Calculated properties

At the RPBE level, the (001) surface plane of YOs₂B₂ (I4/mmm, no. 139) (remark: on (001), nearest to B and Os) shows a dissociative chemisorption energy of N₂ with fragments on neighbouring sites at the RPBE level of 0.91 eV.
According to RPBE, the (010) surface plane of Mn₂Fe₇Si₃ (P1̄, no. 2) (remark: on the MnFe side of (010), next to Fe and Mn) has a dissociative chemisorption energy of N₂ with fragments on neighbouring sites at the RPBE level of -1.12 eV.
At the RPBE level, the (101) surface plane of NbCoSi (Pnma, no. 62) (remark: on (101), next to Co, Nb and Si) shows a dissociative chemisorption energy of N₂ with fragments on neighbouring sites at the RPBE level of -1.02 eV.